Simulation summary

Within r2SCAN, MnS (Fm-3m) (remark: not the ground state) is found to have a magnetic moment of 2.5 Bohr magnetons per atom.
GaSc3O6 (R3) was studied in GW (G0W0 from PBE), where its theoretical Eg^dir equals 6.589 eV.
phenacite-type Ge3N4 was studied in rSCAN, where its me* equals 0.26 m₀.
Within PBE, MoHf4N5 (R-3m) is found to have a mean atomic volume of 12 Å3/atom.